Calculated properties

With TASK on r2SCAN geometries, we obtain for InP (F-43m) with Bi on 1.56% of the P sites (3.1×10²⁰ cm⁻³) (periodic array of neutral dopants, at the undoped r2SCAN+rVV10 lattice, no spin-orbit coupling) (remark: not checked against measurements) a ratio of free-carrier concentration in the host bands to dopant concentration of 0.00.

With TASK on r2SCAN geometries, we obtain for carbon-doped SiGe (F-43m) with a dopant concentration of 2.2×10²⁰ atoms/cm³ (0.926% of the germanium replaced) (atomically ordered alloy, neutral dopants on a regular lattice, r2SCAN cell of the dopant-free crystal, SOC off) (remark: not checked against measurements) a ratio of free-carrier concentration in the host bands to dopant concentration of 0.00.

With TASK on r2SCAN geometries, we obtain for nitrogen-doped Si3Ge (P-4m2) with [N_Si] = 1.5×10²¹ cm⁻³ (4.17% of that sublattice) (ordered alloy, periodic array of neutral dopants, site beside 4 Si, at the undoped r2SCAN lattice, site symmetry m, no spin-orbit coupling) (remark: not checked against measurements; another form is close in energy, and other methods may prefer it; one dopant per cell can't show mixed charge states) a ratio of free-carrier concentration in the host bands to dopant concentration of 0.00.

With HSE06 on r2SCAN geometries, we obtain for SiGe (F-43m) with C on 6.25% of the Si sites (1.5×10²¹ cm⁻³) (ordered alloy, periodic array of neutral dopants, at the undoped r2SCAN lattice, no spin-orbit coupling) (remark: not checked against measurements) a ratio of free-carrier concentration in the host bands to dopant concentration of 0.00 and a calculated band gap Eg of the undoped host of 1.091 eV.

Calculations on In2O3 (Ia-3) with Sb on 6.25% of the In sites (1.9×10²¹ cm⁻³) (periodic array of neutral dopants, site beside 6 O, at the undoped r2SCAN lattice, no spin-orbit coupling) with TASK on r2SCAN geometries (remark: not checked against measurements; one dopant per cell can't show mixed charge states) yield a ratio of free-carrier concentration in the host bands to dopant concentration of 0.00.

With r2SCAN, we obtain for rhombohedral InGaZnO4 (R3m) with Sb substituting for 11.1% of the Ga (1.4×10²¹ dopants per cm³) (ordered uncharged dopants in a crystal with separate gallium and zinc layers, r2SCAN-optimized lattice of the undoped material, spin-orbit effects ignored) (remark: not checked against measurements; one dopant per cell can't show mixed charge states) a ratio of free-carrier concentration in the host bands to dopant concentration of 0.00.

With HSE06 on r2SCAN geometries, we obtain for rhombohedral InGaZnO4 (R3m) with Al substituting for 11.1% of the In (1.4×10²¹ dopants per cm³) (ordered uncharged dopants in a crystal with separate gallium and zinc layers, r2SCAN-optimized lattice of the undoped material, spin-orbit effects ignored) (remark: not checked against measurements) a ratio of free-carrier concentration in the host bands to dopant concentration of 0.00, a calculated band gap Eg of the undoped host of 2.995 eV and a calculated lowest unoccupied minus highest occupied band energy in the doped supercell over the k-point set of 2.989 eV.

Calculations on heavily Sn-doped 4H-SiC (P6_3mc) with 2.08% substitution on the C sublattice (1.0×10²¹ cm⁻³) (neutral dopants periodically arranged on hexagonal sites (4 Si neighbors, symmetry 3m), undoped lattice constants from r2SCAN, SOC omitted) with HSE06 on r2SCAN geometries (remark: not checked against measurements; another form is close in energy, and other methods may prefer it) yield a ratio of free-carrier concentration in the host bands to dopant concentration of 0.00 and a calculated lowest unoccupied minus highest occupied band energy in the doped supercell over the k-point set of 2.080 eV.

With HSE06 on r2SCAN geometries, we obtain for bulk SnO2 (P42/mnm) in which Nb substitutes for 6.25 mol% of the Sn (dopant density 1.7×10²¹ cm⁻³) (periodically doped with neutral impurities, r2SCAN cell parameters from before doping, excluding SOC) (remark: not checked against measurements; one dopant per cell can't show mixed charge states) a ratio of free-carrier concentration in the host bands to dopant concentration of 0.00.

Calculations on bulk SnO2 (P42/mnm) in which S substitutes for 3.12 mol% of the O (dopant density 1.7×10²¹ cm⁻³) (periodic array of neutral dopants, at the undoped r2SCAN lattice, site symmetry m, no spin-orbit coupling) with r2SCAN (remark: not checked against measurements; another form is close in energy, and other methods may prefer it) yield a ratio of free-carrier concentration in the host bands to dopant concentration of 0.00.

With TASK on r2SCAN geometries, we obtain for In-site-doped In2O3 (Ia-3) with [Ga]/([Ga] + [In]) = 1.56% (4.8×10²⁰ cm⁻³) (neutral dopant in a periodic supercell, site coordinated by 6 O, undoped r2SCAN lattice parameters, site symmetry -3, without SOC) (remark: not checked against measurements; another form is close in energy, and other methods may prefer it) a ratio of free-carrier concentration in the host bands to dopant concentration of 0.00.

Calculations on nitrogen-doped SiGe (F-43m) with a dopant concentration of 8.7×10²⁰ atoms/cm³ (3.7% of the germanium replaced) (ordered alloy, neutral dopants in a periodic supercell, undoped r2SCAN lattice parameters, 3m site symmetry, without SOC) with HSE06 on r2SCAN geometries (remark: not checked against measurements; another form is close in energy, and other methods may prefer it; one dopant per cell can't show mixed charge states) yield a ratio of free-carrier concentration in the host bands to dopant concentration of 0.00.

With TASK on r2SCAN geometries, we obtain for tin-doped germanium (Fd-3m) with a substitutional dopant concentration of 3.4×10²⁰ cm⁻³ (0.781 at.%) (periodically repeated neutral dopants, lattice constants fixed at the undoped r2SCAN values, no SOC, L-point conduction band edge) (remark: not checked against measurements) a ratio of free-carrier concentration in the host bands to dopant concentration of 0.00.

With TASK on r2SCAN geometries, we obtain for P63mc 4H-SiC with 1.56% substitution of Si by N (7.6×10²⁰ cm⁻³) (neutral dopants periodically arranged on quasi-cubic sites (4 C neighbors, Cs symmetry), undoped lattice constants from r2SCAN, SOC omitted) (remark: not checked against measurements; another form is close in energy, and other methods may prefer it; one dopant per cell can't show mixed charge states) a ratio of free-carrier concentration in the host bands to dopant concentration of 0.00.

Calculations on β-Ga2O3 (C2/m) containing In_Ga defects at 6.3×10²⁰ cm⁻³ (1.67% of all Ga sites) (periodically repeated neutral dopants, site with 6 O neighbors, r2SCAN lattice constants of the pristine host, no SOC) with TASK on r2SCAN geometries (remark: not checked against measurements) yield a ratio of free-carrier concentration in the host bands to dopant concentration of 0.00.

Calculations on N-site-doped GaN (P63mc, [Ge]/([Ge]+[N]) = 2.78%, N_Ge = 1.2×10²¹ cm⁻³) (periodically doped with neutral impurities, r2SCAN cell parameters from before doping, excluding SOC) with HSE06 on r2SCAN geometries (remark: not checked against measurements; one dopant per cell can't show mixed charge states) yield a ratio of free-carrier concentration in the host bands to dopant concentration of 0.00.

Calculations on silicon-doped germanium (Fd-3m) with a substitutional dopant concentration of 2.0×10²⁰ cm⁻³ (0.463 at.%) (periodically repeated neutral dopants, lattice constants fixed at the undoped r2SCAN values, no SOC, L-point conduction band edge) with TASK on r2SCAN geometries (remark: not checked against measurements) yield a ratio of free-carrier concentration in the host bands to dopant concentration of 0.00.

Calculations on diamond (Fd-3m) with N on 1.56% of the C sites (2.8×10²¹ cm⁻³) (periodic array of neutral dopants, at the undoped r2SCAN lattice, site symmetry 3m, no spin-orbit coupling) with TASK on r2SCAN geometries (remark: not checked against measurements; one dopant per cell can't show mixed charge states) yield a ratio of free-carrier concentration in the host bands to dopant concentration of 0.00.

With r2SCAN, we obtain for Si3Ge (P-4m2) with C on 3.12% of the Ge sites (3.8×10²⁰ cm⁻³) (ordered alloy, periodic array of neutral dopants, at the undoped r2SCAN lattice, no spin-orbit coupling) (remark: not checked against measurements) a ratio of free-carrier concentration in the host bands to dopant concentration of 0.00.

With r2SCAN, we obtain for β-Ga2O3 (C2/m) with Tl on 8.33% of the Ga sites (3.2×10²¹ cm⁻³) (periodic array of neutral dopants, site beside 6 O, at the undoped r2SCAN lattice, site symmetry m, no spin-orbit coupling) (remark: not checked against measurements) a ratio of free-carrier concentration in the host bands to dopant concentration of 0.00.

With r2SCAN, we obtain for rhombohedral InGaZnO4 (R3m) with Sb substituting for 11.1% of the In (1.4×10²¹ dopants per cm³) (ordered uncharged dopants in a crystal with separate gallium and zinc layers, r2SCAN-optimized lattice of the undoped material, spin-orbit effects ignored) (remark: not checked against measurements; one dopant per cell can't show mixed charge states) a ratio of free-carrier concentration in the host bands to dopant concentration of 0.00.

Calculations on InAs (F-43m) with 6.25% of the In atoms replaced by B (1.1×10²¹ cm⁻³) (neutral dopants in a periodic supercell, lattice constants fixed at the undoped r2SCAN+rVV10 values, without SOC) with TASK on r2SCAN geometries (remark: not checked against measurements) yield a ratio of free-carrier concentration in the host bands to dopant concentration of 0.00.

Calculations on InAs (F-43m) with 6.25% of the In atoms replaced by Sc (1.1×10²¹ cm⁻³) (neutral dopants in a periodic supercell, lattice constants fixed at the undoped r2SCAN+rVV10 values, without SOC) with r2SCAN (remark: not checked against measurements) yield a ratio of free-carrier concentration in the host bands to dopant concentration of 0.00.

Calculations on carbon-doped GaAs (F-43m) with a dopant concentration of 6.9×10²⁰ atoms/cm³ (3.12% of the gallium replaced) (periodically doped with neutral impurities, r2SCAN cell parameters from before doping, excluding SOC) with TASK on r2SCAN geometries (remark: not checked against measurements; one dopant per cell can't show mixed charge states) yield a ratio of free-carrier concentration in the host bands to dopant concentration of 0.00.

Calculations on In2O3 (Ia-3) doped on In sites at an atomic ratio Tl/(Tl + In) = 6.25% (1.9×10²¹ cm⁻³) (neutral dopant in a periodic supercell, site coordinated by 6 O, undoped r2SCAN lattice parameters, site symmetry 2, without SOC) with HSE06 on r2SCAN geometries (remark: not checked against measurements; another form is close in energy, and other methods may prefer it) yield a ratio of free-carrier concentration in the host bands to dopant concentration of 0.00.